DFT results

compound, system, method, remark, result
•Si≡C3 defect near the SiO₂/4H-SiC(11̄00) interface, 0.3 Å into the 4H-SiC from interface 1, TASK, one site in one model; the same calculation in HSE06 failed its lab check, "trap energy E_T − E_V for the +1/0 transition, with E_V of 4H-SiC 1.24 eV; trap energy E_T − E_V for the 0/-1 transition, with E_V of 4H-SiC 2.79 eV"
a C dangling bond (backed by three Si) near the interface of Al2O3 on 4H-SiC(0001), "1.0 Å into the 4H-SiC from interface 2, the C face, (000-1), of 4H-SiC against Al2O3", HISS, one site in one model; the same calculation in HSE06 failed its lab check, "trap energy E_T − E_V for the 0/-1 transition, with E_V of 4H-SiC 1.82 eV"